Compound, Symmetry, Theory, Remark, Result
LuIr2 (111) on a Na2S (111) substrate, -, r²SCAN+rVV10, this method failed a lab check: work of separation, work per unit area to separate the interface into two free surfaces 1.11 J m⁻²
Al0.8125Ga0.1875As0.8125P0.1875/Al0.5Ga0.5As0.9375P0.0625 heterojunction (substrate: GaAs(001)), -, HSE06+SOC, -, conduction band offset of the second layer with respect to the first layer 0.225 eV; valence band offset of the first layer with respect to the second layer -0.220 eV; computed band gap Eg of the first layer 1.95 eV; computed band gap Eg of the second layer 1.95 eV
Im-3m W(110) on P63mc InN(10-10), -, r²SCAN+rVV10, this method failed a lab check: work of separation, work per unit area to separate the interface into two free surfaces 3.17 J m⁻²
MoP (0001) on a Si3Ge (110) [diamond structure (100)] substrate, -, r²SCAN+rVV10, this method failed a lab check: work of separation, work per unit area to separate the interface into two free surfaces 4.03 J m⁻²
GaN/In0.125Ga0.875N on ZnO(0001), -, HSE06+SOC, -, conduction band offset of the second layer with respect to the first layer -0.291 eV; computed band gap Eg of the first layer 3.04 eV; computed band gap Eg of the second layer 2.69 eV
Tm2O2S (0001) on a Te2O5 (10-1) substrate, -, r²SCAN+rVV10 with HSE06 band edges, 4f levels left out, valence band offset of the film with respect to the substrate 1.78 eV; conduction band offset of the film with respect to the substrate 2.58 eV
Nb4V2Si5, Ibam, r²SCAN, -, "minimum over directions of the r2SCAN phonon-limited resistivity ρ at 300 K 58.33 μΩ-cm; resistivity anisotropy ρ_max/ρ_min (r2SCAN) 2.57; electrical resistivity due to phonon scattering at 77 K, calculated with Ziman's formula and the r2SCAN functional 9.13 μΩ-cm; r2SCAN phonon-limited TCR at 300 K 0.389 % per K; Drude relaxation time at 300 K (r2SCAN) 8.1 fs; r2SCAN plasma frequency 2.71 eV"
ZrO2 (001) (tetragonal zirconia structure)/Sn (100) interface, -, r²SCAN+rVV10, -, vertical distance across the interface 2.52 angstrom